First-principles data

When K2ZnBr4 (P21/m) is calculated with r2SCAN+rVV10, the magnetic moment is 0.00 μB/atom.

When ZrO2: monoclinic ZrO2 with 1 C added and 3 O removed, in charge state −1, structure 9a123b is calculated with r2SCAN, the energy from the start is -0.88 eV.

We ran r2SCAN+rVV10 on BaIn2GeTe6 (I422) and found that its magnetic moment is 0.00 μB/atom.

When Pt on Sb-terminated 3-atomic-layer GaP on Si(110) is calculated with LDA, the electron barrier is 0.896 eV, the log10 of the density of mid-gap states is 13.36 per eV and cm² and the work of separation is 1.70 J/m².

When tetragonal Mg13Sc4Nd3 (P4mm) is calculated with r2SCAN (remark: 4f moments left out; the magnetic order is undecided), the magnetic moment is 0.12 μB/atom.

When a hydrogen interstitial defect in tetragonal AlRu4Si3 (P4/mmm) is calculated with r2SCAN, the binding energy of one added H atom is -0.90 eV, the volume that one added H atom takes up is 3.1 Å³ and the change of the cell's net moment with one H atom added is 0.00 μB.

When cubic PtAc2 (Fd-3m) is calculated with r2SCAN, the formation energy is -0.89 eV/atom.

When monoclinic Mn16Ba16O41 (C2/m) is calculated with r2SCAN+U, the formation energy is -2.52 eV/atom.

When orthorhombic Cd2Rh3Ge (Cmmm) is calculated with r2SCAN, the magnetic moment is 0.00 μB/atom.

We ran r2SCAN on tetragonal NiNdSb2 (P4/nmm) (remark: 4f moments left out) and found that its magnetic moment is 0.00 μB/atom.

When tetragonal ordered HgIn0.75Ga1.25S4 (I-4) is calculated with r2SCAN, the density is 4.89 g/cm³, the energy above competing phases is 16 meV/atom and the cohesive energy is 3.17 eV/atom.

When LaBSe3 (Pna21) is calculated with r2SCAN+rVV10, the magnetic moment is 0.00 μB/atom.

When orthorhombic GaSr3P3 (Cmce) is calculated with r2SCAN, the magnetic moment is 0.00 μB/atom.

When orthorhombic PdLu (Pnma) is calculated with r2SCAN, the density is 11.26 g/cm³, the cohesive energy is 5.16 eV/atom and the states at Fermi level is 0.59 per eV per atom.

When tetragonal CuGeP2 (I-42d) is calculated with r2SCAN, the density is 4.43 g/cm³, the energy above competing phases is 60 meV/atom, the cohesive energy is 3.72 eV/atom and the states at Fermi level is 0.54 per eV per atom.

We ran r2SCAN on trigonal BaNa2O2 (P-3m1) and found that its volume is 16.8 Å³/atom.